{"formula": "orthorhombic SiS2", "sg": "Ibam", "xc": "GGA-PBEsol", "E_form [eV/atom]": -0.7, "measured": "formation enthalpy = -250.6 kJ/mol, or -0.8658 eV/atom (298 K)"}